With rev-vdW-DF2, we obtain for a sheet of MoSeTe (space group P-3m1) (1 layer) (remark: doubtful) an electron effective mass of 0.64 m0.
With DFT (PBE), we obtain for ZrSiC2 (space group P6_3mc) an electron effective mass of 0.47 m0.
With PBE+D3(BJ), we obtain for a sheet of In3GaSe4 (space group Pm) (2 layers) an electron effective mass of 0.15 m0.
Calculations on WMoO6 (space group Pm) with vdW-DF yield an electron effective mass of 0.92 m0.
With DFT-LDA, we obtain for Na2ReI6 (space group R-3) (remark: doubtful) an electron effective mass of 0.79 m0.
Calculations on ScGaIn2O6 (space group R3) with revPBE yield an electron effective mass of 0.28 m0.
Calculations on a sheet of WMo3S8 (space group Cm) (1 layer) with r²SCAN+D3(BJ) yield an electron effective mass of 0.41 m0.
Calculations on Zn2Cd2S3Se (space group Cm) with PW91 yield an electron effective mass of 0.13 m0.
Calculations on a sheet of Tl2O (thallium(I) oxide) (space group R-3m) (4 layers) with DFT (r2SCAN) yield an electron effective mass of 0.34 m0.
Calculations on WMoS3Se (space group Cm) with PBE+D3(BJ) (remark: doubtful) yield an electron effective mass of 0.60 m0.
With DFT (r2SCAN), we obtain for hexagonal lutetium oxide an electron effective mass of 0.42 m0.
With DFT (PBEsol), we obtain for Mg3Se2S (space group Cmc2_1) an electron effective mass of 0.21 m0.
With r²SCAN+D3(BJ), we obtain for WMoS3Te (space group Pm) (remark: doubtful) an electron effective mass of 0.68 m0.
Calculations on a sheet of WSSe (space group P-3m1) (1 layer) with DFT-LDA (remark: doubtful) yield an electron effective mass of 0.68 m0.
Calculations on Ga4Al2P3Sb2As (space group Cm) with SCAN yield an electron effective mass of 0.08 m0.
Calculations on In4Te2SeS (space group Pm) with RPBE yield an electron effective mass of 0.10 m0.